With DFT-LDA, we obtain for MgPbO₂ (space group P4/nmm) (-1.6% strain applied along the [001] axis) a computed electronic band gap of 1.68 eV.
When NiTi (Pm-3m) is measured, the band gap is 0 eV (austenite, metallic, no gap). Calculations on NiTi austenite with SCAN yield a computed electronic band gap of 0.00 eV.
With r²SCAN, we obtain for TiPd (space group R3̄m) a computed electronic band gap of 0.00 eV.
Calculations on a 2D sheet of W₂MoS₅Se with DFT-LDA yield a computed electronic band gap of 1.68 eV.
As measured, BaTiO3 (P4mm) has a band gap of 3.4 eV. Calculations on rhombohedral BaTiO3 (space group R3m) with HSE03 yield a computed electronic band gap of 3.51 eV.
Calculations on Zn₃STe₂ (space group I4/mmm) with DFT-LDA yield a computed electronic band gap of 0.00 eV.
In experiments on KTa0.5Nb0.5O3 (alloy), the band gap is 3.6 eV. With HSE06@PBE, we obtain for K2TaNbO6 (space group R3m) a computed electronic band gap of 3.85 eV.
Calculations on Ge₅Si₁₁ (space group Pm) ((010)-plane biaxial strain: +2%) with r²SCAN0 yield a computed electronic band gap of 1.46 eV.